First-principles data

compound	case	functional	remark	result
surface reaction MoOCl4_ads → MoCl4_ads + O_ads on single-crystal Mo(321)	-	RPBE//rev-vdW-DF2	this method puts whole depositions too far uphill	ΔE_rxn (species adsorbed separately) -0.64 eV
amorphous SiO2 with 4.1 OH per nm²	reaction OH* + nPrCOOH → C4H7O2* + H2O (nPrCOOH = butanoic acid), 1.45 nm² cell	optB88-vdW//r2SCAN+rVV10	not checked against measurements; one patch of a glass that a learned potential made; the slab has a lower form	reaction energy before product desorption, relative to the separated reactants -0.85 eV; reaction energy from the separated reactants to the separated products -0.20 eV; energy required to desorb the gaseous product 0.65 eV
otherwise clean Si(001)-(2×1) surface	reaction BH2* → BH* + H* (decomposition of an adsorbed fragment; the group's H moves to a surface Si atom that is three or more bonds from its site, and its B atom bonds to a surface Ge atom that is bonded to its site) at the two atoms of one dimer (Ge-BH2 and Ge-H), 2.36 nm² supercell	RPBE//r2SCAN+rVV10	not checked against measurements; a state with two lone dangling bonds may have a lower, spin-polarized form; the surface rearranged as it relaxed	energy change of the reaction 0.48 eV
the reaction CH3F* → CH3* + F* on Si-terminated IrSi(011) (axes b < a < c)	-	rev-vdW-DF2	not checked against measurements	ΔE_rxn (species adsorbed separately) -2.65 eV